At the DFT (LDA) level, Ca2In2S5 (P-3m1) shows a calculated minimum direct band gap of 0.469 eV. According to DFT-r2SCAN, the monoclinic Bi2InS4I (010) surface (C2/m, #12) (film thickness 9.8 Å) has a calculated minimum direct band gap of 1.861 eV. According to DFT-HSE06, monoclinic cesium aluminum selenide CsAlSe2 (C2/c, #15) has a calculated minimum direct band gap of 3.766 eV. According to DFT-PBEsol, the monoclinic silver manganese oxide AgMnO4 (010) surface (P21/c, #14) (film thickness 12.5 Å) has a calculated minimum direct band gap of 0.788 eV.